First-principles data

With r2SCAN+rVV10, we obtain for RuO4 adsorbed on a full inhibitor layer of pyridine (bound by pyridine → C5H4N* + ½ H2; 4.5 per nm²) on clean (100) surface of TiN (surface cell area 1.78 nm²) (remark: its electronic state is in doubt; the adsorbed precursor is ionized, so this holds only at about one per cell) a shortest distance from the molecule's O to an inhibitor's H of 2.13 Å, a Δz of the precursor's Ru from the undisturbed layer's top heavy atom, positive above it of 0.6 Å and a Bader charge of the adsorbate of -0.98 e.